First-principles data

Q: What does WC give for CaLaRhCo (Amm2)?
A: The calculated band gap is 0.00 eV.

Task: estimate the optB88-vdW result for Fe2 I6 Pb1 (C2/m).
Answer: calculated band gap 0.00 eV